Computed values

Compound	Space group	System	experiment	Method	Remark	Result
SnZrSe4	P-3m1	-	-	PBE+D3(BJ)	-	energy of formation -0.85 eV/atom
Al2YLaO6	R32	+2.4% (0001) biaxial strain, out-of-plane dimension fixed	-	PET-OMAD-S (machine-learned potential)	-	energy relative to the unstrained cell 17.82 meV/atom; mean in-plane stress, positive in tension 10.76 GPa
Co2SrP2	I4/mmm	+1.6% uniaxial deformation along [001]	-	PBE	-	calculated band gap 0.00 eV
ordered Ta0.2Nb0.8C	C2/m	-	-	PET-OMat-S (machine-learned potential)	-	lowest optical phonon at the zone centre (negative if imaginary) 107.5 cm⁻¹
indium gallium zinc oxide (InGaZnO4)	R3m	-	InGaZnO4 (R-3m): density = 6.1 g/cm³ (single crystal, epitaxial film, X-ray reflectivity)	PBEsol	-	lattice constant a 3.312 Å; lattice constant c 25.74 Å; density 6.393 g/cm³; mean distance to the nearest neighbour 1.982 Å
ordered Ba0.5Sr0.5TiO3	Fm-3m	(001) plane strained biaxially by -1.2%	-	PBEsol	-	volume 12.0 Å³/atom
VMo2WSe8	P-6m2	-	-	PBEsol	doubtful: it includes the strain energy of another functional's geometry	energy of formation -0.68 eV/atom
V3MnLi2O8	R3m	uniaxial strain ∥ [0001]: -1.5%, transverse dimensions constant	-	PBE	-	mean distance to the nearest neighbour 1.938 Å; shortest distance from V to its first shell of neighbours 1.893 Å; longest distance from V to its first shell of neighbours 2.060 Å